Calculated properties

Y3PdSn3Ge2 (space group P-62m)
functional: DFT (r2SCAN)
resistivity times mean free path along worst axis: 30.2 ×10⁻¹⁶ Ω m²

Ba5Ga5Ge (space group P-6m2)
functional: DFT (r2SCAN)
permittivity at 633 nm (ε1): 4.5
permittivity at 633 nm (ε2): 20

La2Pd4SnP3 (space group P-4m2)
functional: DFT (r2SCAN)
volume: 19.1 Å³/atom

monoclinic La6YAg2 intermetallic (space group C2/m)
functional: DFT (r2SCAN)
elastic constant (C46): -0.9 GPa

monoclinic ZnMnGe2O6 (space group P2_1/c)
functional: r2SCAN+U
electron effective mass: 0.35 m_e

triclinic C12H10Cl2NNaO5 (space group P-1)
functional: r2SCAN+rVV10
shear modulus: 7.4 GPa
Young's modulus: 19.7 GPa
Poisson ratio: 0.33
density: 1.77 g/cm³
hydrostatic bulk modulus: 15.5 GPa
universal anisotropy index: 6.0

Sc2NiIrIn4 (space group Amm2)
functional: DFT (r2SCAN)
states at Fermi level with spin-orbit coupling: 0.52 per eV per atom

monoclinic RbLiHgBr4 (rubidium lithium mercury bromide) (space group P2_1/m)
functional: r2SCAN+rVV10
quadrupole coupling size (Li): 0.021 MHz
highest NQR line (Li): 0.010 MHz

triclinic TiPN3 (space group P-1)
functional: DFT (r2SCAN)
hydrostatic bulk modulus: 228 GPa

Rb3FeSe4 (space group C2)
functional: r2SCAN+rVV10
electron mass (at 21° from c): 6.0 m_e
electron mass (along b): 19 m_e

monoclinic Y6BSe3S2 (space group C2/m)
functional: DFT (r2SCAN)
band centre from the Fermi level (filled shells, S 3p): -5.36 eV

V2MnFe (space group P4/mmm)
functional: DFT (r2SCAN)
elastic constant (C11): 236 GPa
elastic constant (C12): 46.8 GPa
elastic constant (C13): 49.1 GPa
elastic constant (C33): 237 GPa
elastic constant (C44): 96.9 GPa
elastic constant (C66): 98.0 GPa